r²SCAN+rVV10 predicts that Br5Na2Pt (No. 63) has an unscreened free-electron (Drude) plasma energy of 2.57 eV, a smallest principal Drude plasma energy ħω_p of 0.10 eV, a lowest plasmon energy of 2.54 eV, an interband absorption edge of 4.87 eV, a width of the transparent window on the high-energy side of the plasmon of 2.33 eV and a solar absorptance αs (opaque) of 66 %.
r²SCAN+U predicts that Al4Cr2O9 (No. 165) has a ΔEf of -3.04 eV per atom.
r2SCAN predicts that Ge2Rh4V (No. 166) has a product of resistivity and electron mean free path along the least favourable axis of 42.4 ×10⁻¹⁶ Ω m².
r2SCAN predicts that Ag2F8HgSn (No. 10) has a Sn–F nearest-neighbor distance of 1.97 Å, a Hg–F nearest-neighbor distance of 2.03 Å and an Ag–F nearest-neighbor distance of 2.43 Å.
r²SCAN+U predicts that F10Fr4Np (No. 87) has a Np–F nearest-neighbor distance of 2.12 Å and a Fr–F nearest-neighbor distance of 2.85 Å.
r2SCAN gives Co3Nb2Zn (No. 194) a CIELAB lightness L* of 83, an a* (CIELAB colour) of -2, a b* value of 3 and a C* of 4.
r²SCAN+rVV10 predicts that AuCsPS2Se (No. 12) has an electron effective mass along the b axis of 0.27 m_e, an electron effective mass at 10° from the c axis of 0.45 m_e and an electron effective mass at 10° from the normal to the bc plane of 1.6 m_e.
r2SCAN gives AlF7Na3 (No. 2) a computed VBM–CBM gap of 1.99 eV.
r2SCAN predicts that LaAu2InGe (P4/nmm) has a rigidity modulus of 35.7 GPa, an E of 95.0 GPa, a lateral contraction ratio ν of 0.33, a ρ of 10.7 g/cc, a B of 92.4 GPa and a universal elastic anisotropy (AU) of 0.63.
r²SCAN+rVV10 gives K2BeSnCl6 (R3) an energy above hull (E_hull) of 84 meV/atom, a cohesive energy of 3.47 eV per atom, a ρ of 2.25 g/cc and an E_form (SOC) of -1.758 eV per atom.
r2SCAN predicts that IrPd2Rh5 (No. 139) has a reflectivity (450 nm) of 76 %, a reflectivity (550 nm) of 80 %, a reflectivity (633 nm) of 82 % and a reflectivity (650 nm) of 82 %.
r²SCAN+rVV10 shifted to the HSE06 gap predicts that C22H32N2NiO10 (P1) has a static index of refraction (electronic only) of 1.67, an electronic dielectric constant of 2.78, a refractive index n (λ = 589 nm) of 1.69, a long-wavelength birefringence of 0.144, a birefringence (λ = 589 nm) of 0.158 and a νd of 39.
r²SCAN+rVV10 gives GaInS2Te2Zn (No. 1) an energy separation between the two highest valence bands of 0.17 eV.
r2SCAN predicts that NiPd14Sb (No. 38) has an absolute value of the spin moment μS at the Ni site (SOC included) of 1.07 Bohr magnetons and a total spin magnetization with SOC of 3.33 μB per formula unit.
r2SCAN gives CsO6TlV2 (No. 15) an average Cs Bader charge of 0.90 e, an average Tl Bader charge of 0.84 e, an average V Bader charge of 2.24 e and an average O Bader charge of -1.04 e.
r2SCAN predicts that Sr3Tl5 (No. 63) (remark: metallic, and in good metals electrons carry most of the heat) has a Pugh ratio (K/G) of 3.28, a longitudinal acoustic velocity of 2.28 km s⁻¹, a shear wave velocity of 1.06 km s⁻¹, an average speed of sound of 1.20 km s⁻¹, a Debye temperature θD of 112 K and a minimum lattice thermal conductivity κ_min of 0.24 W m-1 K-1.
r²SCAN+U+rVV10 gives Br8Fe2In (No. 8) a Fe–Br nearest-neighbor distance of 2.29 Å and an In–Br nearest-neighbor distance of 2.62 Å.
r2SCAN predicts that Ba4Cu2HgO10Tl2 (No. 139) has a total DOS at the Fermi energy calculated with SOC of 0.04 per eV per atom.
r2SCAN gives MgRh3B (Pm-3m) an imaginary part of the interband dielectric function at 0.5 eV of 37, an imaginary part of the interband dielectric function at 0.75 eV of 31, an imaginary part of the interband dielectric function at 1 eV of 20, an imaginary part of the interband dielectric function at 1.25 eV of 21, an imaginary part of the interband dielectric function at 1.5 eV of 20 and an imaginary part of the interband dielectric function at 2 eV of 33.
r2SCAN predicts that Ca8Al (I4/mmm) has a distance between nearest calcium atoms of 3.48 Å and a Ca–Al nearest-neighbor distance of 3.62 Å.
r2SCAN predicts that Al2Mg5 (No. 72) has a C44 of 25.3 GPa, a C55 of 31.0 GPa and a C66 of 22.7 GPa.
r2SCAN gives CuN2STi4 (No. 187) a width of the hyperbolic region of 0.00 eV and an interband ε2 averaged over 800–2500 nm of 47.
r2SCAN gives AgAu9Pd2 (No. 123) an average Pd Bader charge of 0.08 e, an average Ag Bader charge of 0.31 e and an average Au Bader charge of -0.05 e.
r2SCAN gives ordered Sr0.5Ca0.5Ge2 (No. 216) an energy separation between the two highest valence bands of 0.44 eV.